PET-OMat-S (machine-learned potential) gives MgIn2ZnSn2 (Ibam) a formation energy of -0.01 eV per atom.